- diantimony triselenide (P-3m1, No. 164): HSE12s calculated band gap 0.40 eV [measured: Sb2Se3 (phase not stated): band gap 1.18 eV (direct)]
- magnesium gallium oxide (R3m, No. 160): DD-RSH-CAM calculated band gap 6.11 eV